| Crystal | Case | Theory | Remark | Result |
|---|---|---|---|---|
| non-crystalline HfO2 carrying 6.7 OH per nm² of surface | Si atom (bonded to 2 Cl, and to O of the surface) of intact adsorbed SiCl2, coverage 0.84 per nm² | PBEsol ΔSCF on r2SCAN+rVV10 geometries | its lab check passed, but had no case like this; one small patch, and a learned potential made the glass; a bond of the surface opens | core-level Si 2p3/2 binding energy (from the vacuum level of the adsorbate-free surface, calibrated to one measured line) 105.30 eV |
| bare β-Si3N4(0001) | surface Si atom (bonded to 3 N, and to Co of the adsorbate; 0.2 Å below the adsorbate-free surface's top heavy atom) beside intact adsorbed CoCp(CO)2, coverage 0.67 per nm² | PBEsol ΔSCF on r2SCAN+rVV10 geometries | its lab check passed, but had no case like this; the surface is metastable, as it has a lower form | core-level Si 2p3/2 binding energy (from the vacuum level of the adsorbate-free surface, calibrated to one measured line) 106.69 eV; core-level Si 2p3/2 binding-energy shift (relative to the substrate's own line) -0.03 eV |